DFT results

Q: What does OFR2 give for BaCoRhAs₂ (I4̄m2, tetragonal) (remark: doubtful: it includes the strain energy of another functional's geometry)?
A: The E_f is -0.7 eV atom⁻¹.

Q: What does PET-OMat-S (machine-learned potential) give for TaMoN (P4/nmm, tetragonal)?
A: The E_f is -0.8 eV atom⁻¹.

Task: estimate the PET-OMAD-S (machine-learned potential) result for PdPtSe₄ (Pca2₁, orthorhombic) (2 + 2 superlattice).
Answer: E_f -0.3 eV atom⁻¹

Q: What does MS-B86bl give for RuN2 (Pnnm)?
A: The E_f is 0.5 eV atom⁻¹.